Simulation summary

When AlSb (zincblende, F-43m) is measured, the smallest direct gap is 2.32 eV (77 K, optical). With GW (G0W0 from PBE), we obtain for wurtzite AlSb (P63mc) a calculated direct band gap of 1.520 eV.
With PBE, we obtain for TaW2 (Fmmm) (-1.2% uniaxial strain along [001]) a DOS within ~0.2 eV of EF of 0.446 states/eV per atom and an average electron speed at the Fermi level of 7.699 10⁵ m/s.